B2Ba2CaN4 in Cmmm
functional: DFT-HSE06
calculated least direct gap: 3.32 eV
calculated band gap with spin-orbit coupling: 2.80 eV